Computed values

WO(P2O7) (Pnma), holes by HSE06 with spin–orbit coupling (remark: The holes are so heavy that they may hop rather than move in bands, which the calculation assumes) → thermoelectric power at 900 K and a carrier density of 1e+18 cm⁻³ 794 uV/K, thermoelectric power at 900 K and a carrier density of 1e+19 cm⁻³ 596 uV/K, thermoelectric power at 900 K and a carrier density of 1e+20 cm⁻³ 398 uV/K, thermoelectric power at 900 K and a carrier density of 1e+21 cm⁻³ 199 uV/K